Computed values

LAK with a full core hole on r2SCAN geometries gives an O atom (neighbours Zn at 2.00 Å (which has 5 O), Zn at 2.02 Å (5 O), In at 2.14 Å (6 O), In at 2.21 Å (6 O)) in amorphous InGaZnO_x (In/Ga/Zn molar ratio 2/3/1) (defect-free, melt-quenched sample 5, broadened by 1 eV, energy scale aligned to the experimental peak of ZnO) (remark: such values missed their lab check; a learned potential made the glass) an O K-edge onset energy (σ = 0.25 Mb) of 531.46 eV, an E_centroid (O K-edge XAS, 528–548 eV) of 538.37 eV, an O K-edge XANES peak energy (peak 1 of 3) of 532.7 eV, an O K-edge XAS peak position (peak 2 of 3) of 537.9 eV and a position of the 3rd of 3 oxygen K-edge X-ray absorption peaks of 541.4 eV.
r²SCAN predicts that interstitial H next to interstitial O in beta-Ga2O3 (C2/m) (net spin 0 μB at charge +1 and 1 μB at charge 0) (remark: a lower electronic state was found; one charge is never the lowest (negative U); one vibration describes it poorly; the host also self-traps holes; such barriers missed their lab check, and real ones can be far lower) has a hole capture barrier E_b (classical, CCD, initial charge state q = 0) of 0.06 eV.
RPBE on rescaled r2SCAN geometries predicts that the Ti-S pair (Ti on Mo's site and S on Mo's site) in Mo (Im-3m) (108-site supercell) (remark: the same calculation in r2SCAN missed its lab check on indium's pairs in Cu and Ag) has a binding energy E_b in the most energetically favorable arrangement identified (positive values indicate attraction) of 0.079 eV.
PBEsol predicts that a free-standing 1.1 nm thick (110) film of Ni (Fm-3m) (9 atomic layers) (remark: this method missed its lab check on elements' work functions) has a work function of 4.63 eV.
harmonic transition-state theory on optB88-vdW//rev-vdW-DF2 gives the reaction Ir(C2H4)2(Cp)* → Ir(C2H4)2* + (Cp)* on Ir(211) precovered with 5.5 H per nm² (1.82 nm² cell) (remark: the same calculation in rev-vdW-DF2 missed its lab check on clean surfaces' barriers; the barrier may be far too high, as the path may not begin at the reactant's lowest pose; may be too fast, as any rise to the separated fragments isn't counted) a log10 of the reactive sticking coefficient at 300 °C, neglecting site blocking by the layer of 0.0.
r2SCAN with a full core hole gives an O atom (neighbours Zn at 2.00 Å (which has 4 O), In at 2.11 Å (5 O), In at 2.19 Å (6 O), In at 2.41 Å (5 O); 3.24 Å from the defect) at an O vacancy (charge 0; the missing O was bonded to 3 In; nearest metals In at 1.7 Å, In at 1.8 Å, In at 2.1 Å, In at 3.5 Å and In at 3.8 Å) in indium zinc oxide (amorphous, 5 In per 1 Zn) (broadened by 1 eV, energy scale aligned to the experimental peak of ZnO) (remark: not checked against measurements; a learned potential made the glass; it may ionize in a larger cell) an O K-edge XAS peak cross-section (1st of 4 peaks) of 0.94 Mb, an O K-edge absorption cross section at the 2nd of 4 peaks of 0.72 Mb, a σ_peak (O K-edge XAS, peak 3 of 4) of 0.64 Mb and a photoabsorption cross-section σ at O K-edge peak 4 of 4 of 0.39 Mb.
DD-r2SCAN predicts that a C substitutional on O (C_O) in A-type La₂O₃ (net spin moment: 1 μB for charge +1, 2 μB for charge 0, metastable defect configuration for charge 0) (remark: one charge is never the lowest (negative U); from an extrapolated curve; such barriers missed their lab check, and real ones can be far lower) has a classical e⁻ capture barrier (CCD curve crossing, q_initial = +1) of 0.00 eV and a Marcus barrier for conduction-band electron capture by the +1 charge state of 0.00 eV.
r²SCAN predicts that V on Hf's site at the I2 stacking fault on (0001) in Hf (P63/mmc) (remark: not checked against measurements) has an E_seg at the site nearest the fault plane, negative for binding of -0.077 eV and an E_seg at the most stable site near the fault, negative for binding of -0.098 eV.